Computed values

- GeSe, 2D sheet, in-plane strain: +1%, biaxial: DFT (r2SCAN) elastic strain energy 1.247 meV atom⁻¹, average in-plane stress (tensile positive) 0.484 N/m